{"formula": "ZrCoSi", "sg": "Pnma, no. 62", "case": "+2.4% biaxial strain parallel to (010)", "xc": "r²SCAN", "calculated energy gap [eV]": 0.00}